Zn3Al [Cmmm] was studied in PET-MAD-S 1.6 (machine-learned potential), where its lowest q = 0 optical phonon frequency ν_opt (minus sign if imaginary) equals 87.41 1/cm. Within DFT-LDA, SbI3Br2Cl6 [P-1, No. 2] (P = 4.5 GPa) is found to have a calculated minimum direct band gap of 0.718 eV. Within r²SCAN, ZrNb5 [C2/m, No. 12] is found to have a lowest q = 0 optical phonon frequency ν_opt (minus sign if imaginary) of 105.3 1/cm. GaAl3SbAs3 [R3m, No. 160] (-3.6% strain along [1-100], no Poisson relaxation) was studied in r²SCAN, where its lowest q = 0 optical phonon frequency ν_opt (minus sign if imaginary) equals 45.69 1/cm. Pt2Ag5 [C2/m, No. 12] was studied in EAM (force field), where its lowest q = 0 optical phonon frequency ν_opt (minus sign if imaginary) equals 78.56 1/cm. layered LiCoO2 (uniaxial strain ε = +2.4% along [1-100]) was studied in PBEsol+U, where its elastic strain energy equals 4.467 meV/atom and its σ (uniaxial, tension positive) equals 7.977 GPa. Within PET-OMat-S (machine-learned potential), BaAuGa3 [I4mm, No. 107] (remark: without LO-TO splitting) is found to have a top zone-centre optical mode of 153 1/cm. ordered AlAs0.5Sb0.5 [P-4m2, No. 115] (ε_biax = -2.4% in the (001) plane) was studied in r²SCAN, where its elastic strain energy equals 10.10 meV/atom and its mean in-plane stress σ∥ (positive = tensile) equals -2.655 GPa.